## Eu₂Pd₂In (space group C2/c, #15)
DFT-r2SCAN results
mean Bader basin volume (Eu): 21.4 Å³
mean Bader basin volume (Pd): 25.5 Å³
mean Bader basin volume (In): 27.0 Å³

## Ba₂TcF₈ (space group C2/m, #12)
DFT-r2SCAN results
magnetisation: 0.18 T